formula; space group; case; functional; remark; result
tetragonal PbTiO3; P4mm; interstitial K; HSE06; "a lower state may be missing; this method missed its lab check on levels"; spectral width of the emission at T = 300 K (h⁺ capture, initial q = 0) 0.60 eV
InAl3P4; P-43m; Rh on In's site, an ordered alloy; DD-RSH-CAM; -; emission FWHM at 300 K for electron capture in charge state 0 0.31 eV
Mg3CdTe4; P-43m; Sb on Cd's site, an ordered alloy; HSE06; -; spectral width of the emission at T = 300 K (h⁺ capture, initial q = 0) 0.50 eV
zircon-type ZrSiO4; -; lead-for-zirconium substitution; HSE06; a charge may not be stable; spectral width of the emission at T = 300 K (h⁺ capture, initial q = -1) 0.73 eV